Computed values

amorphous indium-gallium oxide (1:2 In:Ga), O atom (bonded to 3 Ga at 1.85 to 1.94 Å), defect-free, melt-quenched sample 7 by r²SCAN with semicore states (remark: such values missed their lab check; a learned potential made the glass) -> nuclear quadrupole coupling constant C_Q of ¹⁷O 6.17 MHz
In-vacancy defect close to the Al$_{2}$O$_{3}$-on-In$_{0.5}$Ga$_{0.5}$As(001) interface (In$_{0.5}$Ga$_{0.5}$As termination: As), 5.4 Å into In$_{0.5}$Ga$_{0.5}$As from interface 2, lower As-terminated (001) In$_{0.5}$Ga$_{0.5}$As against Al$_{2}$O$_{3}$, site bonded to 4 As by HSE06 (remark: one site in one model; this method missed its lab check) -> isotropic 75As hyperfine splitting constant of the atom bearing the most spin density, in the -2 charge state 186.0 MHz
clean GaAs(110) surface, N atom (bonded to 2 C and Zr, and to Ga of the surface) of intact adsorbed ZrCp(NMe2)3, coverage 0.74 × 10¹⁴ cm⁻² by HSE06 ΔSCF on r²SCAN+rVV10 geometries (remark: not checked against measurements) -> N 1s CLS relative to gas-phase ZrCp(NMe2)3 reference (N bonded to 2 C and Zr, mean over 3 atoms) 0.45 eV
single interstitial Ru atom in a-Ge$_{2}$As$_{3}$Se$_{5}$, E$_{F}$ = (E$_{VBM}$ + E$_{CBM}$)/2 by HSE06 on r²SCAN geometries (remark: not checked against measurements; a learned potential made the glass; the guest binds to a flaw of the glass in some cells) -> most stable charge state 0.00 e
O interstitial near the amorphous HfO$_{2}$/monolayer MoS$_{2}$ interface, 0.2 Å into the monolayer MoS2 from interface 2, bonded to 1 Hf + 1 S at charge 0, bonded to 1 H + 2 Hf at charge -2, Fermi level at the VBM of monolayer MoS2, against O2 molecules by HSE06+D3(BJ) (remark: one site in one model; the defect moves or rebonds away from this site; its depth differs with its charge; not checked against measurements) -> formation energy for a defect charge of -2 3.16 eV
scission of the Si-N bond of Si(NHSiH$_{3}$)$_{2}$(NH$_{2}$)-NH$_{2}$ (a Si3N4 model cluster) by H$_{2}$PO$_{4}$⁻ in aqueous solution, 3 additional explicit water molecules, 1 M etchant, associative mechanism by B3LYP-D4/C-PCM (remark: this method missed its lab check; ωB97M-V's Si-N barriers are far below those from measured etch rates) -> ΔG at 25 °C from the lower to the upper of the two points defining the ωB97M-V barrier 34.2 kJ mol⁻¹
hexagonal lanthanum oxide (No. 164), Zr$_{La}$-F$_{O}$, charge -1, spin 1/2, on the O site with 6 La at a mean 2.73 Å, about C1 symmetry, nucleus: Zr with 5 O at 2.05 to 2.20 Å, part of the defect, 4.22 Å from the atom with the most spin by r²SCAN on HSE06 geometries (remark: the cell is far too small for this state; the isotropic part is numerically unsure by about 3 MHz; the isotropic part lacks core polarization; in a test radical the isotropic part was over 25% off the all-electron value) -> ⁹¹Zr Fermi contact term A$_{iso}$ 1.12 MHz
reduced-density amorphous InGaZnO$_{4}$ (ρ = 4.75 g cm⁻³), In atom (with a share of the trapped electrons; neighbours O at 2.13, 2.14, 2.14, 2.19 and 2.38 Å; nearest metal Zn at 2.88 Å; 2.39 Å from the defect) at an O vacancy holding one H (charge -1; as H on metal; the missing O was bonded to 2 In, 1 Ga and 1 Zn; nearest metals In at 1.7 Å, Ga at 2.0 Å, In at 2.4 Å, Zn at 2.7 Å and Zn at 3.4 Å) by r2SCAN (remark: not checked against measurements; a learned potential made the glass; it may ionize in a larger cell; metals trap two of the electrons, and in HSE06 such forms are almost never as stable as charge +1; without the cell's charged background, about 0.2 eV higher per unit of positive charge; with the core hole its sign may differ) -> initial-state ΔBE(In 1s) vs. the In mean in the defect-free film -0.07 eV, In 1s binding energy shift in the initial-state approximation, relative to the same atom without the defect 0.16 eV
cubic CoSi$_{2}$ (cobalt disilicide) (No. 225), vacancy-assisted Os migration, substituting for Co, as a complex with a vacant Co site by r2SCAN -> net atomic charge of Os from Bader analysis, lowest-energy state -1.97 e, μ(Os) in the lowest-energy state 0 μ_B, relaxation volume Ω$_{rel}$ of the lowest-energy state 2.4 Å3, shortest Os-Si distance in the lowest-energy state 2.34 angstrom
breaking of the Ge-O bond in a cluster model of GeO$_{2}$, Ge(OH)$_{3}$-OGe(OH)$_{3}$, on reaction with H$_{3}$PO$_{4}$ in the aqueous phase, no further explicit waters, etchant at 1 mol/L, associative path by LC-ωPBE-D3(BJ)/SMD//B3LYP-D4 (remark: this method missed its lab check) -> Gibbs free energy of the reactant complex relative to the separated reactants at 25 °C -10.6 kJ mol⁻¹, G$_{rel}$ of the Ge–O bond-forming, H-transfer transition state TS1 (25 °C, zero at separated reactants) 25.6 kJ mol⁻¹, ΔG of the adduct intermediate with respect to the separate reactants at 25 °C 22.2 kJ mol⁻¹, Gibbs energy of the Ge–O cleavage transition state (TS2) at 25 °C measured from the reactants at infinite separation 23.1 kJ mol⁻¹, Gibbs free energy change from the separated reactants to the product complex at 25 °C 0.7 kJ mol⁻¹
wurtzite aluminum nitride (No. 186), S$_{N}$-Hf$_{Al}$, charge 0, spin 1, about C3v symmetry, nucleus: Al with 4 N at 1.86 to 1.96 Å, 2.78 Å from the atom with the most spin, mean of 3 alike by DD-PBE0 on HSE06 geometries (remark: the isotropic part lacks core polarization) -> ²⁷Al isotropic hyperfine coupling constant 4.85 MHz, ²⁷Al dipolar hyperfine coupling b (A$_{∥}$ = a$_{iso}$ + 2b) 0.44 MHz
Rh_2/β-Si$_{3}$N$_{4}$(10$\bar{1}$0) with surface NH$_{2}$ and NH densities of 4.5 and 4.5 nm⁻², respectively, most stable structure located, not reacted with the substrate by HSE06+D3(BJ)//r²SCAN+rVV10 (remark: the same calculation in r2SCAN+rVV10 missed its lab check; an atom lies within the surface; may include a change of the surface itself) -> E$_{b}$/n relative to isolated adatoms (positive = attractive) 0.27 eV, E$_{detach}$ (one atom to an isolated adatom) 0.54 eV
OH-terminated α-cristobalite SiO$_{2}$(101) with 4.9 OH nm⁻² as single silanols, reaction O-AlEt2* + N2O → O-AlEt(OEt)* + N2 (oxidant's insertion; following O-H* + AlEt3 → O-AlEt2* + C2H6; the grafted Al is bonded to one O and one OH of the surface), 1.63 nm² surface cell by rev-vdW-DF2//r²SCAN+rVV10 (remark: not checked against measurements) -> activation energy E$_{a}$ measured from the adsorbed state 1.33 eV, transition-state energy relative to the separated reactants 1.10 eV, reverse barrier height measured from the adsorbed product state 4.91 eV, overall barrier height including desorption, max(E$_{j}$ − E$_{i}$) over all states i and later states j 1.33 eV
bare (111)-oriented iridium surface, C atom (bonded to 2 H, N and C) of intact adsorbed HNEtMe, coverage 0.98 × 10¹⁴ cm⁻² by RPBE ΔSCF on r²SCAN+rVV10 geometries (remark: its lab check passed, but had no case like this) -> binding energy of the C 1s photoemission line (zero at the Fermi level, calibrated using one measured line) 285.52 eV
monoclinic hafnium oxide, Ti$_{Hf}$-Si$_{Hf}$, charge +1, spin 1/2, about C1 symmetry, nucleus: O with 3 Hf at 2.06 to 2.16 Å, 2.57 Å from the atom with the most spin by PBEsol on HSE06 geometries (remark: a lower, rearranged state exists) -> isotropic hyperfine parameter a for ¹⁷O -4.86 MHz, uniaxial hyperfine constant b of the oxygen-17 nucleus (A∥ = a + 2b) -3.07 MHz, C$_{Q}$(¹⁷O) -1.14 MHz, Voronoi atomic spin population ρ 0.018 electrons
fifth transition state in the aqueous cleavage of the Si-N bond of Si(NH2)2(OH)-N(SiH3)2 (a cluster model of silicon nitride) by HF2⁻ with NH4⁺, 3 further explicit waters, etchant at 1 mol/L, its parts already together, associative path; at this point: H transfer by ωB97M-V/SMD//B3LYP-D4 -> Si-N WBO (bond to leaving group) 0.49, partial charge on the central Si from IAO population analysis 1.80 e, IAO atomic charge on the departing N atom -1.20 e
perovskite CaTiO3 with 4 Na for Ca and 4 Ta for Ti in 8 formula units, one quasi-random cell, stress-free by PBEsol (remark: not checked against measurements; the perovskite cell's tilts and polarity may come from its cation order) -> ΔE vs. 0.5 CaTiO$_{3}$ (perovskite) + 0.5 NaTaO$_{3}$ (perovskite) 56.1 meV per formula unit
FeAl (Pm-3m), in shear on (112) along [-1-11], other stresses relaxed by RPBE (remark: the same calculation in r2SCAN missed its lab check; in r2SCAN an instability sets in before the peak) -> ideal shear strength τ$_{max}$ (first peak of true stress vs. strain) 11.4 GPa
amorphous Ga-Zn oxide (Ga:Zn = 1:1), O atom (bonded to 1 Ga and 3 Zn; to 1 Ga and 2 Zn without the defect; 3.83 Å from the defect) at an O vacancy holding one H (charge +1; as H on metal; the missing O was bonded to 2 Ga and 1 Zn; nearest metals Ga at 1.8 Å, Ga at 2.7 Å, Zn at 3.0 Å, Zn at 3.5 Å and Ga at 3.6 Å) by HSE06 on r²SCAN geometries (remark: such values missed their lab check; a learned potential made the glass) -> nuclear quadrupole coupling constant C_Q of ¹⁷O 3.39 MHz
NiSi2 (Fm-3m), dissolved Be, rich limits set by the pure elements or spontaneous vacancies, ignoring other compounds by PBEsol on r²SCAN geometries (remark: not checked against measurements) -> activation energy for interstitial diffusion at equilibrium under Ni-rich conditions, referenced to the most stable site 4.37 eV, activation energy for interstitial diffusion at equilibrium under Si-rich conditions, referenced to the most stable site 3.70 eV
C interstitial near the Al$_{2}$O$_{3}$/4H-SiC(0001) interface, 3.6 Å into the 4H-SiC from interface 2, the C face, (000-1), of 4H-SiC against Al2O3, bonded to 1 C + 3 Si at charge +2, bonded to 1 C + 3 Si at charge -2 by HSE06 (remark: one site in one model; includes a wider rearrangement of the stack; not converged with the cell's size; this method missed its lab check) -> thermodynamic transition level ε(-1/-2) relative to the 4H-SiC valence band maximum 2.39 eV, E$_{CBM}$ − ε(-1/-2) in 4H-SiC 0.74 eV, thermodynamic charge-state transition energy (-1/-2) measured from the valence band top of amorphous Al$_{2}$O$_{3}$ 4.92 eV, CTL (-1/-2) depth below the a-Al$_{2}$O$_{3}$ CBM 0.52 eV
surface reaction cyclo[C(CH$_{3}$)(SiI$_{3}$)CHCHCHCH]* → (MeCp)* + SiI$_{3}$* over Si-terminated HfSi(210), axis setting b < c < a by harmonic transition-state theory on r²SCAN+rVV10//rev-vdW-DF2 (remark: the same calculation in rev-vdW-DF2 missed its lab check on barriers; an adsorbate has partly split; it probably has a faster way to split; further bonds break past the saddle) -> log10 of the rate constant of the forward reaction in s⁻¹ at 200 °C 7.4, log10 of the rate constant of the forward reaction in s⁻¹ at 300 °C 8.5, log10 of the rate constant of the forward reaction in s⁻¹ at 400 °C 9.3, log10 k$_{b}$ (s⁻¹ per site, unit coverages) at 300 °C -7.4
cubic IrAl intermetallic (No. 221), V_Al–I complex, I coordinated by 8 Ir and 6 Al, vacancy formation energy included, I referenced to I2 gas and removed Al to elemental Al by RPBE on rescaled r²SCAN geometries (remark: not checked against measurements; the real crystal is probably full of vacancies, unlike this ideal one) -> solution energy without ZPE correction 7.72 eV, energy of dissolution (r2SCAN ZPVE included) 7.74 eV
cubic indium oxide, Mg$_{In}$-Al$_{In}$, charge 0, spin 1/2, on the In site with 6 O at a mean 2.18 Å and the In site with 6 O at a mean 2.19 Å, about C1 symmetry, nucleus: Al with 6 O at 1.92 to 2.02 Å, part of the defect, 1.97 Å from the atom with the most spin by PBEsol on HSE06 geometries (remark: a lower, rearranged state exists; the isotropic part lacks core polarization) -> ²⁷Al isotropic hyperfine coupling constant -18.5 MHz, ²⁷Al dipolar hyperfine coupling b (A$_{∥}$ = a$_{iso}$ + 2b) 0.53 MHz